Computed values

With r²SCAN+rVV10//rev-vdW-DF2, we obtain for the reaction Al(acac)* → Al* + acac* on Pt(111) (acac: acetylacetonate) (remark: the same calculation in rev-vdW-DF2 missed its lab check) an intrinsic activation energy of the surface step, from the adsorbed reactant of 2.45 eV.
With r²SCAN+rVV10//rev-vdW-DF2, we obtain for the reaction NiCp(NO)* + H* → Ni(NO)* + CpH* on Ni-terminated δ-Ni2Si(100) (axes b < a < c) precovered with 7.6 H per nm² (1.05 nm² surface supercell) (remark: the same calculation in rev-vdW-DF2 missed its lab check on clean surfaces' barriers; the layer rearranges into a higher form than its reference, and a lower one may exist; the surface itself rearranges; the barrier may be too low, as DFT didn't follow the whole path; DFT didn't follow the whole path) an activation energy relative to the separately adsorbed reactants of 0.79 eV.
With RPBE//rev-vdW-DF2, we obtain for bromine loss from adsorbed TiBr4 (TiBr4* → TiBr3* + Br*) on the Si-terminated C54-TiSi2(111) slab carrying 8.8 preadsorbed CH3/nm² (1.36 nm² surface supercell) (remark: the surface itself rearranges; the layer rearranges into a higher form than its reference, and a lower one may exist; may include a further rebuilding of the surface) a TS energy vs. gas-phase reactant of 2.49 eV.
With DFT (r2SCAN), we obtain for an Ag-on-Ge substitution in rutile GeO2 (M_tot = 1 μ_B at q = 0, M_tot = 2 μ_B at q = -1) (remark: such barriers missed their lab check, and real ones can be far lower) a classical activation energy for electron capture at charge 0, from the CC diagram of 0.16 eV, an activation barrier for capture of an electron at charge 0, Marcus model of 0.22 eV and a Marcus hole-capture barrier, q = -1 of 0.00 eV.
Calculations on a Zn atom (bonded to 3 O; 3.61 Å from the defect) at an O vacancy with one H 3.6 Å away (charge -1; as H on metal; the missing O was bonded to 3 In and 1 Ga; the metals nearest to the vacant site are Zn at 1.5 Å, Ga at 1.6 Å, In at 2.5 Å, Zn at 2.8 Å and Zn at 3.5 Å) in amorphous In-Ga-Zn oxide (In:Ga:Zn = 3:1:2) with DFT (r2SCAN) (remark: not checked against measurements; a learned potential made the glass; it may ionize in a larger cell; metals trap two of the electrons, and in HSE06 such forms are almost never as stable as charge +1; without the cell's charged background, about 0.2 eV higher per unit of positive charge; with the core hole its sign may differ) yield a Zn 1s binding energy shift without final-state effects, relative to the Zn average in the defect-free film of 0.54 eV and a change in the atom's initial-state Zn 1s binding energy on introducing the defect of 0.11 eV.
Calculations on halite-structured Zn0.67Mg0.33O with a cation-site Li occupancy of 4.17% and compensating oxygen vacancies making up 2.08% of the O sublattice (unstressed, disorder represented by a single Zn30Mg16Li2O47 quasirandom cell) with r²SCAN+rVV10 yield an ECN of Zn of 5.7, a d_mean(Zn), bond length of 2.109 angstrom, an ECN of Mg of 6.0, a d_mean(Mg), bond length of 2.101 angstrom, an ECN of Li of 5.9 and a d_mean(Li), bond length of 2.167 angstrom.
With DD-PBE0 on HSE06 geometries, we obtain for a Pd-on-Ti substitution in rutile TiO2 (P4_2/mnm) (charge -2, spin 1, about D2h symmetry, nucleus: Pd with 6 O at 2.10 to 2.16 Å, part of the defect and with the most spin) a Voronoi spin population of the atom of 1.261 electrons.
Calculations on a pair made of a S-on-O substitution and a Ti-on-Hf substitution in m-HfO2 (charge -1, spin 1/2, on the O site with 3 Hf at a mean 2.08 Å, about C1 symmetry, nucleus: Ti with 5 O at 1.91 to 2.20 Å and 1 S at 2.31 Å, part of the defect and with the most spin) with hybrid DFT (HSE06) yield a Voronoi spin population of the atom of 0.891 electrons, a site-projected net spin of s character (PAW sphere) of 0.007 electrons, a l = 1 component of the spin population in the atom's PAW sphere of 0.007 electrons and a d-orbital spin population in the atom's PAW sphere of 0.849 electrons.